Computed values

Q: What does DFT (PBEsol) give for the band of the O-H stretch of weakly hydrogen-bonded OH bonded to Si (the 2nd highest in wavenumber of 3 such; one mode per cell) at the reacting site after the step O-H* + HfI4 → O-HfI3* + HI on α-cristobalite SiO2(101) with 4.9 single silanols per nm² (1.6 nm² cell) (remark: not checked against measurements; the product may have lower forms; rough, from few k-points)?
A: The in-plane IR intensity per cell (x + y) is 410 km/mol.